{"compound": "K2Al2P2S", "space_group": "No. 12", "method": "PBEsol", "remark": "doubtful", "electron effective mass m* [m_e]": 0.36}
{"compound": "silver barium bromide (AgBa2Br5)", "space_group": "No. 15", "method": "PBEsol", "electron effective mass m* [m_e]": 0.35}
{"compound": "ordered Mg0.625Cd0.125Zn0.25O", "space_group": "No. 123", "method": "LDA", "electron effective mass m* [m_e]": 0.30}
{"compound": "Y3AlGeO8", "space_group": "No. 8", "method": "r2SCAN+rVV10", "electron effective mass m* [m_e]": 0.49}